## (010)-oriented YInF6 surface in #11
r²SCAN+rVV10 results
semilocal electron affinity: 4.23 eV
semilocal ionisation energy: 9.80 eV

## (010)-oriented β-AgVO3 surface in #8
r²SCAN+rVV10 results
semilocal electron affinity: 4.98 eV
semilocal ionisation energy: 6.65 eV

## (10-1)-oriented PbZrSi2O8 surface in #12
r²SCAN+rVV10 results
semilocal electron affinity: 6.18 eV
semilocal ionisation energy: 8.17 eV

## cubic diamond (C), (311)-oriented surface
r2SCAN meta-GGA results
semilocal electron affinity: 2.03 eV
semilocal ionisation energy: 6.39 eV
lab value: C (diamond, Fd-3m): electron affinity = 0.37 eV (bare surface, without hydrogen), ionisation energy = 6.02 eV (298 K, photoelectric threshold)

## (0001)-oriented AlAsO3 surface in #148
r²SCAN+rVV10 results
semilocal electron affinity: 1.74 eV
semilocal ionisation energy: 5.94 eV

## CaPtF6 in R-3, (01-12) surface
r²SCAN+rVV10 results
semilocal electron affinity: 5.15 eV
semilocal ionisation energy: 8.39 eV

## (100)-oriented Cu2Al2SeS3 surface in #6
r²SCAN+rVV10 results
semilocal electron affinity: 3.15 eV
semilocal ionisation energy: 5.09 eV

## (010)-oriented AgHgSeBr surface in #51
r²SCAN+rVV10 results
semilocal electron affinity: 4.59 eV
semilocal ionisation energy: 5.79 eV